| compound | space group | case | method | long-time d-shell moment in the paramagnet (maximum over sites) [μ_B] | highest instantaneous on-site magnetic moment of the d electrons [μ_B] | quasiparticle mass renormalization |
|---|---|---|---|---|---|---|
| (11-20) TiZnGa surface | P-6m2 | 4.2 Å thick | PBEsol+DMFT | 0.462 | 1.736 | 1.304 |